Computed values

## TiSiC2 (Cm), at 3 GPa
DFT (PBE) results
orientationally averaged effective hole mass (harmonic average): 0.831 mₑ

## TaNbMoSi6 (P222_1), P2221-type order, 100% pairs of dissimilar atoms
DFT (PBEsol) results
electronic DOS in a window of about ±0.4 eV centered on the Fermi energy: 0.320 states/eV per atom
total energy with respect to the P2-ordered phase: 0.619 meV atom⁻¹

## hcp Mg (P6_3/mmc), biaxial ε∥ = -1%, (0001) plane
DFT (PBEsol) results
electronic DOS in a window of about ±0.2 eV centered on the Fermi energy: 0.408 states/eV per atom
mean Fermi velocity ⟨vF⟩: 9.823 10⁵ m/s
E(ε) − E(0): 1.190 meV atom⁻¹
mean in-plane normal stress in the tension-positive convention: -0.865 GPa

## CoAl2 (Cmmm)
DFT (PBE) results
electronic DOS in a window of about ±0.2 eV centered on the Fermi energy: 0.408 states/eV per atom

## W3MoS8 (P-6m2), biaxial ε∥ = -4.5%, (0001) plane
CHGNet 0.3.0+D3(BJ) (machine-learned potential) results
cell volume per atom: 16.7 A^3/atom

## VGeSi (Fdd2), uniaxially strained by +1.5% along [100], zero transverse strain
DFT-LDA results
electronic DOS in a window of about ±0.2 eV centered on the Fermi energy: 0.642 states/eV per atom

## CrFe3O6 (R3), biaxial ε∥ = +2%, (0001) plane
DFT (PBE) results
cell volume per atom: 10.3 A^3/atom

## Nb6InPb (Pm-3), +3% biaxial strain in the (001) plane
DFT (PBEsol) results
cell volume per atom: 19.0 A^3/atom

## In3Li5O4 (C2/m)
DFT (PBE) results
average distance from the Li site to its 2 nearest neighbors: 1.880 Å

## Mg2SnSe6Te, nanosheet
HSE06 hybrid DFT results
EA: 4.41 eV

## Pb4S2SeTe (Cmmm), under uniaxial strain of +1% in the [010] direction
DFT (PBEsol) results
lattice parameter a: 8.627 Å
cell parameter along the b axis: 12.33 Å
unit-cell parameter c: 4.306 Å
theoretical density: 7.971 g/cc
nearest-neighbor distance averaged over all atoms: 3.025 Å
shortest Se–neighbor distance in the first coordination shell: 2.980 Å

## LaLuSc2O6 (I-42m)
DFT (PBEsol) results
E_f: -3.46 eV atom⁻¹

## YScIn2N4 (Pmm2), under uniaxial strain of +0.8% in the [100] direction
mBJ results
calculated lowest direct bandgap: 2.322 eV

## Fe3Co2Ni (P4/mmm), -1.2% biaxial strain in the (001) plane
r2SCAN meta-GGA results
calculated E_gap: 0.00 eV

## MgZn3Cd2O6 (Cm), biaxial ε∥ = -1%, (100) plane
PW91 results
average electron effective mass: 0.14 mₑ

## Zr2Rh2BiSb (R3m), under uniaxial strain of +1.5% in the [0001] direction
DFT (PBE) results
E(ε) − E(0): 2.083 meV atom⁻¹
applied uniaxial stress (σ > 0 for tension): 2.153 GPa